Computed values

At the SCAN+rVV10 level, Hg3Mg3S5Te [P3m1] shows a formation energy of -0.90 eV/atom.
At the vdW-DF-cx level, VSi4C5 [P3m1] shows a formation energy of -0.14 eV/atom.
At the DFT (r2SCAN) level, HfRu2Sb2 [I4/mmm] shows a formation energy of 0.07 eV/atom.
According to hybrid DFT (HSE06), ScRhZnCd3 [R3m] has a formation energy of -0.22 eV/atom.
At the DFT (r2SCAN) level, Cu2Al2S2TeSe [P1] shows a formation energy of -0.76 eV/atom.
According to PET-OMat-S (machine-learned potential), CuNiZn2 [P4/mmm] has a formation energy of -0.18 eV/atom.
According to hybrid DFT (HSE06), YIr2Zn [R3m] has a formation energy of -0.54 eV/atom.
At the DFT (PBEsol) level, magnesium hexafluorosilicate [Fm-3m] shows a formation energy of -3.37 eV/atom.
According to DFT (r2SCAN), ZrAu4 [I4/m] has a formation energy of -0.45 eV/atom.
According to DFT (PBEsol), InGa2As3 [P63mc] has a formation energy of -0.24 eV/atom.
At the r2SCAN+D3(BJ) level, Sn2HfSiS2Se6 [Cm] shows a formation energy of -0.69 eV/atom.
According to LAK, KNa2Au3As2 [R-3m] has a formation energy of -0.54 eV/atom.
According to DFT (r2SCAN), B4NP3 [P3m1] has a formation energy of -0.30 eV/atom.
At the BEEF-vdW level, HgBe5S3Se3 [P3m1] shows a formation energy of -0.69 eV/atom.
At the SevenNet-l3i5 (machine-learned potential) level, SnPb3SeTe3 [R3m] shows a formation energy of -0.42 eV/atom.
At the PET-OMAD-S (machine-learned potential) level, Ta3NbMo2C6 [P3m1] shows a formation energy of -0.42 eV/atom.